1. Zn3STe2 (C222), under biaxial strain of -2.4% in the (001) plane: PBEsol a-axis lattice constant 5.693 angstrom, b-axis lattice constant 17.02 angstrom, cell parameter along the c axis 5.977 angstrom, ρ 5.545 g cm⁻³, mean nearest-neighbour (NN) spacing 2.430 angstrom, shortest Zn nearest-neighbour distance 2.352 angstrom
2. NbWMo2S8 (Pmm2), -1% uniaxial strain along [010]: rev-vdW-DF2 a-axis lattice constant 3.213 angstrom, b-axis lattice constant 12.05 angstrom, cell parameter along the c axis 5.566 angstrom, ρ 5.587 g cm⁻³, mean nearest-neighbour (NN) spacing 2.418 angstrom, shortest Nb nearest-neighbour distance 2.442 angstrom
3. ZnSn2GeO4 (Cm), under 4 GPa: rev-vdW-DF2 a-axis lattice constant 4.847 angstrom, b-axis lattice constant 4.457 angstrom, cell parameter along the c axis 10.67 angstrom, ρ 6.444 g cm⁻³, mean nearest-neighbour (NN) spacing 2.020 angstrom, shortest Sn nearest-neighbour distance 2.091 angstrom
4. RuPtO4 (Cmmm): PBEsol a-axis lattice constant 6.362 angstrom, b-axis lattice constant 6.365 angstrom, cell parameter along the c axis 3.136 angstrom, ρ 9.419 g cm⁻³, mean nearest-neighbour (NN) spacing 1.954 angstrom, shortest Pt nearest-neighbour distance 1.985 angstrom